First-principles data

monoclinic Sb₂PTe₃ (Cm) (-0.5% uniaxial strain along [001]) was studied in rVV10, where its energy relative to the unstrained cell equals 0.092 meV/atom and its uniaxial stress, positive in tension equals -0.186 GPa.

Within PET-OMAD-S (machine-learned potential), tetragonal Ba₂Ag₄CuGe₃ (P4̄m2) (+1.5% biaxial strain in the (001) plane, other dimensions held) is found to have an energy relative to the unstrained cell of 3.823 meV/atom and a mean in-plane stress, positive in tension of 1.798 GPa.

Within PET-OMAD-S (machine-learned potential), a sheet of InGa2TeSe2 (+3% uniaxial strain in its plane, at right angles to a shortest lattice vector, other dimensions held) is found to have an energy relative to the unstrained cell of 5.044 meV/atom and a uniaxial stress, positive in tension of 1.556 N/m.

Ga4BPAs4 (Imm2) (+1% biaxial strain in the (100) plane) was studied in r2SCAN, where its energy relative to the unstrained cell equals 2.397 meV/atom and its mean in-plane stress, positive in tension equals 1.860 GPa.

Within PBEsol, tetragonal zinc tin antimonide (ZnSnSb₂) (I4̄2d) (-3% biaxial strain in the (110) plane) is found to have an energy relative to the unstrained cell of 16.61 meV/atom and a mean in-plane stress, positive in tension of -2.886 GPa.

orthorhombic RuIrNi₂Al₄ (Pmm2) (+2.25% biaxial strain in the (001) plane) was studied in r2SCAN (remark: doubtful), where its energy relative to the unstrained cell equals 14.61 meV/atom.

Within Tersoff (force field), rhombohedral zinc(II) oxide (ZnO) (R3m) (-2% biaxial strain in the (10-10) plane) is found to have an energy relative to the unstrained cell of 4.921 meV/atom and a mean in-plane stress, positive in tension of -3.002 GPa.

Within r2SCAN, tetragonal YCu₂Sn₂ (P4/nmm) (+1% biaxial strain in the (001) plane) is found to have an energy relative to the unstrained cell of 1.570 meV/atom and a mean in-plane stress, positive in tension of 1.246 GPa.